{"compound": "Li2AgInCl6", "space_group": "R3, No. 146", "system": "substitutional Sn on the In site, substituted fraction x = 1/4", "method": "PBE0", "remark": "doubtful", "calculated widest gap near the Fermi level [eV]": 1.624}
{"compound": "(11-20)-oriented SrMg5P4 surface", "space_group": "P-3m1, No. 164", "system": "slab thickness = 6.3 Å", "method": "HSE06", "electron affinity [eV]": 3.20}